Calculated properties

1. Nb in place of one Mo atom 3.1 Å below the Si-terminated tetragonal MoSi2(112) surface: rev-vdW-DF2 (remark: this method missed its lab check on pure metals) E_sub (Nb replacing Mo, solid Nb and Mo as references) 0.18 eV, E_seg (vs. equivalent site 5.0 Å deep, negative when this site is preferred) -0.07 eV
2. Pd in place of one Si atom 0.3 Å below the Si-terminated C49-TiSi2(021) surface, axes a < c < b: RPBE on rescaled rev-vdW-DF2 geometries (remark: the same calculation in rev-vdW-DF2 missed its lab check on pure metals; the real surface would probably be partly covered by its own adatoms) E_sub (Pd replacing Si, solid Pd and Si as references) -0.50 eV, E_seg (vs. equivalent site 5.1 Å deep, negative when this site is preferred) -0.54 eV